First-principles data

Formula & Symmetry & Case & Theory & Adsorption energy of F by a learned potential, on a structure that it relaxed and DFT didn't [eV] \\
\hline
hexagonal Zr2Fe3Si (0001) & P6_3/mmc & slab: large & learned potential, on a structure that it relaxed and DFT didn't & -2.33 \\